normal-density amorphous SiO2 generated by bond switching, reaction Si-O + H2 → Si-H + H-O of one molecule with one Si-O bond, single typical site, bond length 1.62 Å, target Si coordination: 4 O, leaving O coordination: 2 Si, bond angle at O: 127°, molecule alongside but not yet reacted
functional: r2SCAN+rVV10
remark: the glass is a bond-switching model
attacked-Si Bader charge: 3.26 e
leaving O Bader charge: -1.64 e
Bader charge of the molecule's attacking hydrogen: 0.00 e
AIM charge on the hydrogen atom being transferred: 0.00 e